1. AgRuF6 (F-43m): r2SCAN principal EFG component V_zz at the F site 12.3 ×10²¹ V/m², η_Q(F) 0.36
2. RbPaN2 (R-3m): HSE06 computed lowest direct bandgap 3.31 eV, computed E_gap with SO coupling 2.72 eV, computed lowest direct bandgap including spin-orbit interaction 2.91 eV
3. H1 I11 Nb6 (Pccn): r2SCAN+rVV10 net magnetization 0.00 μB per atom
4. C6H7NS (P-1): HSE06 computed lowest direct bandgap 3.31 eV, computed E_gap with SO coupling 3.25 eV